| Compound | Symmetry | Theory | Density ρ [g/cc] | Total DOS at the Fermi energy [per eV per atom] |
|---|---|---|---|---|
| PaWBeB | P212121 | DFT-PBEsol | 13.20 | 0.73 |